Calculated properties

At the GGA-PBE level, Ta2WPtSe8 (P3m1) shows a calculated energy band gap of 0.00 eV. According to HSE, Cs2MnTe2 (Ibam) (-1.5% uniaxial strain along [010]) has a calculated energy band gap of 2.70 eV. According to LDA, Ti4C2Ge (R3m) has a calculated energy band gap of 0.00 eV. At the GGA-PBE level, ZrVH4 (R-3m) shows a calculated energy band gap of 0.00 eV.